Relaxed structures from a DFT study of an N dangling bond (backed by three Ga) near the interface of Si3N4 on GaN(1-100)

They can include metastable forms and reference structures, such as a clean host or a free molecule. Learned potentials proposed many of the starting structures, and made any amorphous part.

A periodic cell (Ga80H17N150Si50, charge +1, net moment 2 μB), relaxed in HSE06:
297
Lattice="12.7344 0 0 0 10.3688 0 -0.7444 -0.0573 24.4299" pbc="T T T"
H 7.712 9.902 -0.001
Ga 4.685 2.418 0.455
Ga 10.942 2.437 0.529
Ga 7.787 2.59 0.455
N 4.56 4.466 0.526
N 1.429 9.606 0.615
Ga 1.468 2.526 0.661
N 1.295 4.572 0.696
N 7.692 4.604 0.7
N 10.846 9.69 0.692
N 10.83 4.454 0.75
Ga 1.281 7.684 0.91
Ga 4.555 7.746 0.932
Ga 10.837 7.724 0.931
N 4.735 9.686 0.856
Ga 7.715 7.708 0.969
N 7.77 9.646 0.983
N 9.34 1.945 1.543
Ga 12.543 10.332 1.517
N 3.096 1.926 1.6
N 12.545 1.917 1.555
N 6.255 1.985 1.579
Ga 2.954 5.131 1.575
Ga 3.032 10.335 1.637
Ga 9.356 0.007 1.736
Ga 6.104 5.122 1.685
Ga 9.28 5.133 1.738
Ga 12.445 5.141 1.691
Ga 6.222 0.048 1.794
N 2.915 7.081 1.753
N 6.103 7.057 1.84
N 12.418 7.099 1.846
N 9.286 7.071 1.879
Ga 9.341 2.55 3.442
Ga 12.524 2.536 3.431
Ga 3.024 2.554 3.444
N 2.972 4.508 3.441
N 12.529 9.713 3.421
Ga 6.183 2.564 3.453
N 6.129 4.503 3.51
N 9.307 4.489 3.547
N 12.493 4.487 3.511
N 2.979 9.693 3.473
Ga 2.939 7.729 3.567
Ga 6.13 7.744 3.619
Ga 9.314 7.745 3.646
Ga 12.481 7.754 3.616
N 6.168 9.707 3.588
N 9.358 9.708 3.554
N 1.401 1.926 4.368
N 4.593 1.924 4.411
N 7.763 1.925 4.411
N 10.939 1.92 4.39
Ga 1.373 5.133 4.399
Ga 4.536 5.147 4.427
Ga 1.378 10.341 4.377
Ga 4.554 10.341 4.439
Ga 10.966 10.34 4.418
Ga 7.718 5.145 4.458
Ga 10.913 5.135 4.456
N 1.354 7.092 4.481
N 4.524 7.1 4.495
N 7.714 7.096 4.527
N 10.905 7.091 4.532
Ga 7.765 10.345 4.468
Ga 10.94 2.546 6.249
Ga 1.388 2.552 6.228
N 1.377 9.694 6.228
Ga 4.575 2.561 6.256
Ga 7.752 2.556 6.264
N 1.382 4.504 6.254
N 4.553 4.512 6.272
N 7.725 4.504 6.292
N 10.915 4.495 6.295
Ga 1.365 7.733 6.298
Ga 4.54 7.743 6.314
Ga 7.723 7.739 6.336
Ga 10.911 7.731 6.338
N 4.547 9.699 6.271
N 7.755 9.694 6.287
N 10.957 9.69 6.262
N -0.195 1.911 7.187
N 2.974 1.925 7.182
N 6.159 1.929 7.209
N 9.351 1.913 7.19
Ga -0.212 5.127 7.189
Ga 2.965 5.145 7.197
Ga 6.138 5.147 7.215
Ga 9.316 5.131 7.215
N 2.95 7.099 7.222
N 6.128 7.102 7.242
N 9.31 7.084 7.243
N 12.512 7.083 7.222
Ga -0.191 10.325 7.182
Ga 2.951 10.338 7.169
Ga 6.151 10.344 7.16
Ga 9.359 10.328 7.163
Ga -0.186 2.529 9.04
Ga 9.358 2.543 9.034
Ga 2.976 2.575 9.021
N -0.208 4.481 9.033
Ga -0.238 7.718 9.038
Ga 2.949 7.744 9.038
N -0.178 9.675 9.027
N 2.96 9.701 9.007
N 6.154 9.711 8.98
N 9.355 9.668 8.981
Ga 6.163 2.575 9.06
N 2.982 4.522 9.051
N 6.146 4.518 9.06
N 9.3 4.489 9.063
Ga 9.291 7.713 9.064
Ga 6.129 7.753 9.063
Ga 4.563 0.018 9.861
Ga 10.915 5.088 9.942
N 10.891 7.042 9.943
Ga 7.766 10.334 9.853
Ga 10.943 10.284 9.899
N 1.419 1.904 9.995
N 7.774 1.928 9.985
N 10.954 1.87 9.973
N 4.548 1.977 10.002
Ga 1.379 5.127 9.958
Ga 7.711 5.132 10.026
Ga 4.576 5.158 10.005
N 1.35 7.088 9.955
N 4.533 7.109 9.976
N 7.696 7.083 10.026
Ga 1.402 10.319 9.985
N 7.779 9.644 11.628
N 4.608 9.745 11.635
N 10.952 9.587 11.697
Ga 1.46 2.529 11.832
Ga 10.993 2.463 11.819
Ga 7.832 2.596 11.843
N 10.907 4.403 11.756
N 1.406 4.474 11.788
Ga 10.834 7.645 11.752
Ga 1.295 7.737 11.752
Ga 4.473 7.794 11.767
Ga 4.53 2.671 11.869
N 7.664 4.536 11.905
N 4.606 4.609 11.883
Ga 7.644 7.719 11.86
N 1.439 9.693 11.857
N 6.175 1.89 12.43
Ga 6.228 0.001 12.492
Ga 9.363 10.163 12.574
Ga -0.23 4.975 12.713
N -0.317 6.979 12.651
N 2.85 7.103 12.713
Ga -0.212 10.268 12.742
N 9.39 1.731 12.796
N -0.092 1.87 12.758
Ga 9.336 4.934 12.781
Ga 2.943 5.165 12.769
N 9.27 6.925 12.777
Ga 3.145 10.323 12.764
N 6.002 7.341 12.922
N 3.034 1.917 12.984
Ga 6.119 5.257 13.044
N 3.88 9.152 14.147
H 11.99 9.915 14.138
Si 2.679 7.984 14.237
N 8.891 9.178 14.193
Si -0.316 7.502 14.293
Si 5.47 8.479 14.323
N 6.463 9.878 14.305
N 9.296 3.876 14.374
N -0.293 4.073 14.36
N 3.175 4.34 14.414
Si 9.241 7.468 14.442
Si 9.597 2.193 14.515
Si -0.092 2.408 14.466
N 1.07 8.473 14.619
Si 2.914 2.659 14.656
N 10.837 7.757 14.942
N 6.02 4.981 14.992
N 11.179 1.796 15.124
Si 7.87 10.08 15.257
N 1.402 2.155 15.399
N 0.172 6.365 15.445
Si 4.477 4.407 15.529
N 8.41 6.305 15.493
H 11.201 0.905 15.602
N 8.622 1.215 15.649
N 2.852 7.125 15.688
N 4.264 2.648 15.814
N 5.577 7.56 15.752
Si 9.172 4.659 15.868
Si -0.385 4.855 15.855
Si 6.739 6.272 16.046
H 10.9 7.74 15.957
Si 1.253 7.46 16.099
H 7.314 3.493 16.461
N 10.756 4.86 16.513
N 7.694 9.061 16.576
Si 4.179 7.108 16.692
H 6.745 8.71 16.665
N 2.218 0.117 16.904
N 8.241 3.541 16.88
N 4.268 5.369 16.982
Si 1.614 1.763 17.147
H 1.574 4.88 17.104
N 0.629 4.533 17.226
Si 8.658 1.884 17.336
Si 4.412 2.245 17.481
N 0.789 8.034 17.577
H 9.895 9.782 17.633
N 6.609 6.247 17.888
Si 1.033 9.732 17.87
N 12.038 9.957 17.948
N 4.775 0.605 18.027
Si 8.518 9.474 17.998
N 2.839 2.532 18.143
Si 10.851 5.359 18.123
N 3.836 8.103 18.067
Si 3.423 9.848 18.103
N 5.618 3.291 18.237
N 7.728 0.677 18.319
N 0.232 2.015 18.268
N 10.103 2.124 18.293
Si 5.368 5.087 18.255
N 10.891 7.054 18.304
Si 12.078 8.22 18.485
Si 11.505 1.056 18.725
Si 0.367 3.719 18.72
H 2.35 6.188 18.854
Si 6.189 0.28 19.037
N 9.327 5.139 18.974
N 8.438 8.068 18.973
N 11.572 4.239 19.231
N 2.09 9.854 19.243
Si 6.834 7.501 19.289
Si 9.967 3.535 19.426
Si 9.528 6.845 19.402
Si 3.423 7.008 19.412
N 6.024 9.006 19.406
N 4.782 5.874 19.706
Si 5.79 2.776 19.911
Si 2.751 2.901 19.864
N 1.564 4.185 19.911
H 7.509 4.351 19.895
N -0.145 8.373 20.085
H 5.355 8.943 20.17
N 11.046 0.461 20.367
N 6.001 1.179 20.512
N 4.309 3.288 20.492
Si 1.486 8.934 20.528
N 6.957 3.841 20.587
N 2.82 7.835 20.81
N 9.452 2.839 20.937
N 2.119 1.824 21.007
H 12.07 3.371 20.969
N 9.978 6.892 21.014
N 6.878 7.23 21.013
Si 4.78 4.812 21.113
H 10.69 6.189 21.223
Si 11.872 9.51 21.175
H 6.961 6.27 21.306
H 2.795 1.186 21.402
N -0.635 2.536 21.541
Si 1.745 4.988 21.466
Si 10.62 1.713 21.561
N 0.693 9.786 21.811
Si 8.021 3.236 21.883
N 3.349 5.231 21.872
Si 0.954 2.324 22.152
Si 5.884 1.012 22.306
N 1.158 6.393 22.36
Si 9.777 7.828 22.394
H 11.563 3.907 22.48
Si 2.622 7.444 22.501
Si 6.937 8.269 22.453
N 10.973 9.059 22.533
N 1.209 3.923 22.658
N 5.577 4.854 22.683
N 8.512 9.033 22.651
N 5.742 9.591 22.674
N 7.115 2.106 22.908
N 8.445 4.604 22.859
N 11.45 4.851 22.863
N 2.687 9.179 23.103
N 10.136 1.322 23.196
N 4.427 1.253 23.305
Si 0.328 5.199 23.43
Si 4.071 5.294 23.432
Si 9.832 10.022 23.388
Si 1.218 10.08 23.386
Si 6.992 5.332 23.527
Si 4.183 9.919 23.533
N 1.022 1.39 23.561
Si 9.95 5.157 23.582
N 9.886 6.819 23.735
N 3.742 6.924 23.682
N 6.892 7.029 23.651
H 0.002 6.804 24.088

A periodic cell (Ga160H35N300Si100, charge +1, net moment 2 μB), relaxed in HSE06:
595
Lattice="12.7344 10.3688 0 -12.7344 10.3688 0 -0.7444 -0.0573 24.4299" pbc="T T T"
H -5.025 9.904 -0.002
Ga -1.794 2.437 0.527
N 4.558 4.467 0.528
Ga -8.051 12.788 0.455
Ga -1.794 12.807 0.53
Ga 4.685 12.787 0.453
Ga -4.949 12.961 0.455
Ga 7.786 12.959 0.452
N 4.56 14.836 0.526
N -11.307 9.607 0.615
N 1.429 9.607 0.618
Ga 1.466 2.526 0.66
N -5.041 4.605 0.7
N 1.295 4.574 0.697
N -1.89 9.69 0.694
N 10.845 9.691 0.689
Ga 1.467 12.896 0.662
N 1.294 14.943 0.698
N -5.044 14.975 0.7
N -1.905 4.455 0.751
N -1.907 14.825 0.751
Ga -8.181 7.747 0.93
Ga -1.898 7.724 0.932
Ga 1.281 7.685 0.912
Ga 4.553 7.748 0.933
N -8 9.688 0.856
N 4.735 9.688 0.855
Ga -1.899 18.094 0.929
Ga 1.279 18.054 0.91
Ga -5.02 7.709 0.967
Ga 7.713 7.709 0.965
N -4.966 9.648 0.983
N 7.769 9.648 0.981
Ga -0.192 10.333 1.519
Ga 12.541 10.333 1.517
N -3.396 12.316 1.544
N 9.339 12.315 1.542
N -0.191 1.918 1.554
Ga 2.954 5.133 1.577
Ga -9.704 10.337 1.637
Ga 3.032 10.337 1.638
N -9.64 12.297 1.6
N -0.191 12.287 1.556
N 3.096 12.297 1.6
N -6.481 12.356 1.581
N 6.254 12.356 1.578
Ga 2.953 15.501 1.575
Ga -3.454 5.134 1.738
Ga -0.29 5.142 1.692
Ga 6.103 5.125 1.686
Ga -3.38 10.378 1.736
Ga 9.355 10.377 1.734
Ga -3.456 15.504 1.739
Ga -0.292 15.511 1.692
Ga 6.104 15.493 1.684
N -6.632 7.06 1.838
N -0.317 7.1 1.847
N 2.914 7.083 1.755
N 6.103 7.06 1.84
Ga -6.514 10.419 1.794
Ga 6.221 10.419 1.793
N -0.319 17.47 1.846
N 2.914 17.452 1.752
N -3.45 7.073 1.878
N -3.451 17.442 1.878
Ga -0.212 2.537 3.433
Ga 3.023 2.556 3.445
N 2.971 4.511 3.442
N -0.206 9.716 3.422
Ga -3.395 12.922 3.444
Ga -0.212 12.907 3.433
Ga 3.023 12.925 3.445
Ga 9.34 12.92 3.442
N 2.97 14.88 3.44
N -0.207 20.085 3.421
N -3.428 4.492 3.547
N -0.241 4.49 3.512
N -9.757 9.696 3.473
N 2.978 9.696 3.474
Ga -6.553 12.937 3.455
Ga 6.182 12.936 3.453
N -6.606 14.876 3.511
N -3.429 14.862 3.548
N -0.243 14.859 3.512
N 6.128 14.875 3.509
Ga -6.605 7.747 3.618
Ga -3.421 7.748 3.646
Ga 2.939 7.731 3.57
Ga 6.13 7.747 3.621
Ga 9.312 7.748 3.647
Ga -0.254 7.756 3.618
N -6.567 9.71 3.588
N -3.378 9.711 3.554
N 6.167 9.71 3.587
N 9.357 9.711 3.553
Ga -0.256 18.126 3.617
Ga 2.937 18.1 3.567
N -1.797 1.923 4.391
N 1.4 1.929 4.368
Ga 1.372 5.136 4.402
Ga 4.536 5.151 4.431
Ga -11.358 10.344 4.378
Ga -8.182 10.345 4.44
Ga -1.77 10.343 4.42
Ga 1.378 10.344 4.379
Ga 4.553 10.344 4.44
Ga 10.963 10.343 4.421
N -8.142 12.297 4.412
N -4.973 12.298 4.413
N -1.797 12.292 4.391
N 1.4 12.298 4.369
N 4.592 12.296 4.409
N 7.762 12.297 4.41
Ga 1.371 15.505 4.401
Ga 4.535 15.519 4.427
Ga -5.017 5.148 4.458
Ga -1.823 5.137 4.458
N -8.211 7.104 4.492
N -5.021 7.1 4.526
N -1.83 7.093 4.531
N 1.354 7.095 4.482
N 4.524 7.104 4.497
N 7.713 7.101 4.53
Ga -4.971 10.35 4.469
Ga 7.764 10.348 4.47
Ga -5.018 15.519 4.462
Ga -1.824 15.508 4.459
N -1.831 17.463 4.534
N 1.353 17.464 4.48
Ga 1.386 2.555 6.231
N -11.359 9.698 6.227
N 1.376 9.697 6.229
Ga 1.388 12.923 6.232
Ga -1.798 2.547 6.254
N -5.01 4.508 6.29
N -1.82 4.498 6.294
N 1.382 4.508 6.255
N 4.553 4.517 6.274
Ga -8.195 7.747 6.313
Ga -5.012 7.743 6.336
Ga -1.825 7.734 6.339
Ga 1.365 7.737 6.302
Ga 4.541 7.747 6.319
Ga 7.722 7.743 6.343
N -8.189 9.704 6.27
N -4.98 9.699 6.285
N -1.779 9.693 6.261
N 4.546 9.703 6.27
N 7.754 9.699 6.286
N 10.953 9.694 6.263
Ga -8.161 12.935 6.26
Ga -4.984 12.931 6.268
Ga -1.796 12.919 6.253
Ga 4.573 12.933 6.257
Ga 7.751 12.928 6.265
N -5.01 14.878 6.294
N -1.821 14.869 6.296
N 1.38 14.876 6.253
N 4.552 14.885 6.269
Ga -1.826 18.104 6.343
Ga 1.363 18.106 6.299
N -0.196 1.914 7.187
Ga -3.42 5.132 7.218
Ga -0.213 5.129 7.192
Ga 2.965 5.15 7.203
N -6.607 7.106 7.239
N -3.426 7.087 7.241
N -0.224 7.086 7.22
N 2.949 7.104 7.225
N 6.127 7.108 7.248
Ga -9.785 10.342 7.172
Ga -6.585 10.35 7.161
Ga -3.376 10.332 7.165
Ga -0.192 10.328 7.184
Ga 2.952 10.342 7.174
Ga 6.149 10.347 7.164
Ga 9.355 10.331 7.172
N -9.761 12.298 7.183
N -6.576 12.304 7.212
N -3.385 12.286 7.192
N -0.196 12.283 7.187
N 2.974 12.297 7.183
N 6.157 12.302 7.206
N 9.347 12.286 7.192
Ga -6.596 15.523 7.223
Ga -3.42 15.507 7.223
Ga -0.214 15.5 7.193
Ga 2.964 15.517 7.199
Ga 6.137 15.519 7.214
N -3.426 17.459 7.248
N -0.223 17.456 7.221
N 2.95 17.472 7.219
Ga -0.193 20.697 7.186
Ga -3.386 2.541 9.044
Ga -0.192 2.529 9.045
N -0.209 4.482 9.033
Ga -9.785 7.748 9.038
Ga -0.24 7.719 9.039
Ga 2.951 7.749 9.046
N -9.775 9.705 9.007
N -6.579 9.716 8.977
N -3.382 9.671 8.979
N -0.18 9.676 9.026
N 2.96 9.706 9.01
N 6.151 9.719 8.978
N 9.347 9.676 8.985
Ga -9.759 12.949 9.026
Ga -3.378 12.92 9.04
Ga -0.186 12.902 9.044
Ga 2.982 12.945 9.028
N -0.209 14.852 9.033
N 2.982 14.894 9.049
Ga -0.24 18.09 9.043
N -0.18 20.047 9.027
N -3.437 4.49 9.061
N 2.983 4.528 9.054
Ga -3.445 7.715 9.064
Ga -6.605 7.757 9.062
Ga 6.131 7.763 9.077
Ga 6.162 12.948 9.059
Ga -6.571 12.955 9.066
N -6.588 14.897 9.066
N -3.438 14.865 9.066
N 6.144 14.892 9.055
Ga -3.447 18.09 9.078
Ga -1.822 5.084 9.944
N -1.846 7.041 9.94
Ga -4.97 10.342 9.854
Ga -1.793 10.287 9.9
Ga 7.757 10.341 9.871
Ga 10.937 10.284 9.91
Ga -8.171 10.394 9.86
Ga 4.566 10.392 9.872
Ga -1.821 15.464 9.947
N -1.84 17.416 9.943
N -1.784 1.872 9.97
N 1.418 1.905 9.995
Ga -5.025 5.132 10.027
Ga 1.378 5.127 9.961
Ga 4.577 5.17 10.014
N -8.199 7.113 9.972
N -5.039 7.086 10.022
N 1.347 7.089 9.952
N 4.531 7.122 9.987
N 7.695 7.102 10.041
Ga -11.336 10.319 9.99
Ga 1.401 10.32 9.987
N -1.782 12.241 9.972
N -4.961 12.303 9.989
N 1.42 12.274 9.993
N 7.762 12.305 9.992
N -8.186 12.352 10.002
N 4.553 12.353 10.007
Ga -5.024 15.522 10.042
Ga 1.379 15.499 9.959
Ga 4.575 15.529 10.005
N 1.355 17.46 9.95
N -4.955 9.647 11.625
N -8.123 9.75 11.629
N 7.76 9.679 11.64
N 4.61 9.772 11.647
N -1.788 9.584 11.693
N 10.953 9.587 11.695
Ga -1.757 2.449 11.826
Ga 1.453 2.523 11.836
N -1.83 4.397 11.755
N 1.403 4.47 11.789
Ga -1.905 7.641 11.751
Ga 1.292 7.735 11.752
Ga -8.258 7.799 11.765
Ga 4.483 7.816 11.786
Ga -1.745 12.838 11.821
Ga 1.466 12.896 11.833
N -1.83 14.773 11.756
N 1.41 14.84 11.785
Ga -1.896 18.013 11.765
Ga 1.3 18.103 11.754
N -5.077 4.534 11.898
N 4.608 4.617 11.886
Ga -5.088 7.721 11.858
Ga 7.651 7.757 11.898
N -11.294 9.692 11.859
N 1.432 9.691 11.852
Ga 7.796 12.944 11.851
Ga -4.901 12.982 11.852
Ga 4.564 13.027 11.869
Ga -8.202 13.05 11.874
N -5.069 14.917 11.912
N 4.608 14.977 11.878
N -6.558 12.264 12.43
Ga -6.505 10.377 12.49
Ga 6.225 10.405 12.543
N -0.324 6.973 12.649
Ga 9.36 10.138 12.623
Ga -3.373 10.169 12.573
N 6.172 12.328 12.646
N -0.293 17.334 12.637
Ga -0.235 4.966 12.712
N 2.842 7.098 12.708
Ga -0.216 10.265 12.737
Ga -0.23 15.336 12.71
N 2.864 17.472 12.709
N -0.095 1.858 12.761
Ga -3.405 4.922 12.777
Ga 2.942 5.166 12.767
N -3.469 6.921 12.773
Ga -12.958 10.249 12.754
Ga -9.589 10.327 12.758
Ga 3.137 10.327 12.771
N -3.346 12.104 12.798
N 9.383 12.1 12.788
N -0.092 12.233 12.751
Ga -3.396 15.337 12.792
Ga 2.945 15.532 12.764
N -3.46 17.313 12.768
N -6.729 7.346 12.92
N 5.998 7.364 12.936
Ga -6.616 5.262 13.032
N -9.7 12.289 12.984
N 3.033 12.292 12.982
Ga 6.12 5.294 13.054
H 6.166 12.501 13.651
N -8.843 9.16 14.136
N 3.834 9.154 14.146
H -0.752 9.918 14.133
H -0.757 20.244 14.147
Si -10.042 7.989 14.232
Si 2.66 7.973 14.234
N -3.846 9.178 14.188
N 8.962 9.195 14.21
Si -0.327 7.493 14.291
Si -7.257 8.484 14.32
N -6.265 9.884 14.304
Si -0.286 17.796 14.302
N -3.442 3.871 14.372
N -0.296 4.065 14.36
N 3.175 4.343 14.414
Si -3.499 7.466 14.437
Si 5.449 8.546 14.354
N 6.366 9.961 14.369
N -3.43 14.254 14.373
N -0.307 14.424 14.352
N 3.172 14.713 14.414
Si -3.452 17.91 14.446
Si -3.154 2.179 14.509
Si -0.101 2.398 14.466
Si -3.135 12.575 14.515
Si -0.095 12.765 14.46
N 1.051 8.466 14.619
N 1.079 18.821 14.612
Si -9.821 13.032 14.656
Si 2.911 13.03 14.651
N -1.906 7.757 14.939
N -6.713 15.367 14.998
N 6.016 15.352 14.985
N -1.845 17.877 14.96
N -1.565 1.787 15.121
N -1.557 12.155 15.123
Si 7.871 10.033 15.186
Si -4.858 10.087 15.256
N 1.4 2.154 15.399
N 0.156 6.36 15.449
N 1.401 12.52 15.398
N 0.301 16.665 15.426
Si 4.482 4.417 15.528
N -4.323 6.303 15.492
Si 4.471 14.785 15.529
N -4.315 16.691 15.49
H -1.55 0.874 15.557
H -1.543 11.258 15.589
N -4.112 11.592 15.647
N 8.585 11.589 15.627
N 2.834 7.117 15.689
N 5.551 7.567 15.75
N 2.895 17.529 15.693
N -7.134 7.569 15.754
N -8.47 13.022 15.814
N 4.265 13.023 15.812
Si -3.564 4.651 15.864
Si -0.39 4.846 15.854
Si -3.555 15.059 15.858
Si -0.36 15.204 15.854
H -1.788 17.659 15.947
Si -5.99 6.268 16.041
Si 6.753 6.312 16.038
H -1.842 7.739 15.954
Si 1.239 7.456 16.098
Si 1.289 17.824 16.097
N -1.982 4.853 16.515
N 7.676 9.035 16.544
H -5.408 13.884 16.458
H 7.312 13.868 16.466
N -1.958 15.23 16.514
N -5.026 9.07 16.577
Si -8.527 7.121 16.701
Si 4.168 7.107 16.685
H -5.966 8.693 16.653
H 6.698 8.81 16.687
N -4.495 3.544 16.884
N -10.511 10.485 16.904
N 2.214 10.484 16.907
N -4.48 13.924 16.877
N 4.258 5.369 16.986
N 4.274 15.746 16.983
Si 1.614 1.762 17.143
H 1.571 4.88 17.104
Si 1.612 12.13 17.146
H 1.574 15.24 17.125
N 0.625 4.532 17.227
N 0.636 14.872 17.237
Si 8.647 12.236 17.3
Si -4.075 12.266 17.329
Si -8.323 12.62 17.48
Si 4.413 12.61 17.478
N 0.785 8.032 17.579
H -2.834 9.795 17.647
H 9.895 9.768 17.58
N 0.794 18.399 17.568
N -6.125 6.251 17.891
N 6.607 6.259 17.89
Si 8.518 9.459 17.946
Si -11.7 9.728 17.863
Si 1.03 9.729 17.871
N -0.693 20.323 17.944
Si -4.212 9.484 18.003
N -0.7 9.952 17.951
N -7.959 10.978 18.03
N 4.773 10.972 18.032
Si -1.886 5.352 18.122
N -8.884 8.106 18.08
N 3.826 8.101 18.067
Si 3.421 9.846 18.102
Si -9.309 9.851 18.105
N -9.898 12.9 18.143
N 2.84 12.897 18.143
Si -1.872 15.715 18.126
Si 5.368 5.096 18.25
N -7.118 13.664 18.239
N 5.617 13.659 18.236
N 0.231 2.011 18.264
N -2.641 2.114 18.279
N -1.843 7.047 18.307
N 7.728 11.028 18.298
N -5.005 11.056 18.32
N 0.233 12.371 18.277
N -2.631 12.491 18.294
Si 5.371 15.454 18.256
N -1.832 17.409 18.309
Si -0.659 8.216 18.486
Si -0.655 18.587 18.47
Si -1.236 1.053 18.711
Si 0.363 3.714 18.717
Si -1.233 11.421 18.726
Si 0.368 14.073 18.731
H 2.338 6.188 18.86
H 2.35 16.559 18.851
N -3.41 5.137 18.974
N -4.29 8.073 18.974
N 8.449 8.072 18.96
Si 6.199 10.643 19.027
Si -6.542 10.657 19.034
N -3.401 15.503 18.974
N -1.169 4.227 19.229
N -10.645 9.85 19.241
N 2.086 9.853 19.245
N -1.159 14.597 19.244
Si -5.894 7.508 19.285
Si 6.845 7.506 19.275
Si -2.778 3.521 19.409
Si -3.207 6.841 19.401
Si 3.417 7.006 19.408
N -6.699 9.014 19.406
N 6.025 9.003 19.399
Si -2.768 13.9 19.426
Si -3.202 17.213 19.392
Si 3.425 17.373 19.414
N 4.771 5.869 19.705
N 4.778 16.233 19.709
Si 2.748 2.9 19.863
N 1.558 4.182 19.912
H -5.229 4.354 19.897
Si -6.948 13.149 19.91
Si 5.793 13.139 19.906
Si 2.754 13.262 19.865
N 1.567 14.547 19.917
H -5.228 14.72 19.894
N -0.148 8.37 20.088
H 5.343 8.933 20.149
N -0.146 18.742 20.076
H -7.378 8.948 20.16
N -1.691 10.827 20.37
N 11.048 10.832 20.361
Si -11.252 8.929 20.522
Si 1.483 8.932 20.527
N 6.014 11.544 20.508
N -6.734 11.552 20.513
N 4.312 13.644 20.495
N -8.43 13.655 20.497
N -5.779 14.211 20.587
N 6.952 14.212 20.587
N -9.917 7.831 20.811
N 2.818 7.834 20.81
N -3.289 2.832 20.929
N -3.285 13.204 20.939
H -0.668 3.36 20.955
N -2.76 6.889 21.015
N -5.861 7.233 21.01
N 6.881 7.23 21.004
N -10.625 12.192 21.003
N 2.115 12.189 21.008
H -0.668 13.733 20.969
N -2.763 17.258 21.009
Si 4.775 4.815 21.111
Si 4.782 15.17 21.114
H -2.051 6.183 21.226
Si -0.864 9.508 21.177
H -2.054 16.552 21.22
Si -0.863 19.879 21.166
H -5.799 6.272 21.303
H 6.995 6.272 21.294
H -9.96 11.536 21.386
H 2.782 11.537 21.395
Si 1.743 4.987 21.465
N -0.638 12.903 21.549
Si 1.748 15.351 21.47
Si -2.118 1.712 21.556
N -0.642 2.541 21.55
Si -2.117 12.08 21.563
N -12.043 9.779 21.809
N 0.691 9.783 21.813
N 3.345 5.234 21.874
Si -4.716 13.605 21.882
Si 8.019 13.603 21.879
N 3.351 15.587 21.875
Si 0.949 2.325 22.151
Si 0.953 12.69 22.154
Si -6.853 11.383 22.305
Si 5.885 11.379 22.3
N 1.155 6.391 22.361
Si -2.959 7.826 22.394
Si 6.936 8.267 22.445
N 1.161 16.757 22.363
Si -2.959 18.197 22.388
H -1.17 3.91 22.473
Si 2.622 7.441 22.5
Si -5.8 8.27 22.451
N -1.763 9.057 22.535
H -1.173 14.276 22.48
Si 2.619 17.815 22.502
N -1.763 19.429 22.526
N 8.511 9.033 22.649
N 1.211 3.922 22.66
N -4.224 9.033 22.65
N -6.994 9.593 22.674
N 5.741 9.589 22.671
N 1.208 14.288 22.662
N -7.161 15.222 22.682
N 5.579 15.221 22.684
N -4.288 4.601 22.858
N -1.284 4.852 22.864
N -5.622 12.476 22.909
N 7.114 12.474 22.906
N -4.292 14.973 22.859
N -1.285 15.219 22.865
N -10.049 9.18 23.105
N 2.686 9.178 23.104
N -2.601 11.689 23.198
N 10.133 11.69 23.193
N -8.309 11.624 23.307
N 4.428 11.621 23.303
Si 0.328 5.198 23.431
Si 4.069 5.293 23.433
Si -2.904 10.02 23.39
Si 9.83 10.021 23.384
Si -11.52 10.079 23.384
Si 1.217 10.078 23.387
Si 0.327 15.566 23.431
Si 4.072 15.663 23.432
Si -5.74 5.332 23.526
Si -8.553 9.921 23.534
Si 4.183 9.919 23.531
Si -5.746 15.702 23.524
N 1.018 1.388 23.56
Si -2.785 5.156 23.582
N -5.843 7.029 23.65
N 6.89 7.03 23.648
N 1.022 11.757 23.564
Si -2.787 15.527 23.581
N -2.851 6.818 23.736
N -8.991 6.925 23.679
N 3.74 6.924 23.684
N -2.849 17.189 23.733
H 0.005 6.809 24.087
H 0.001 17.177 24.086
H 6.966 9.846 24.426
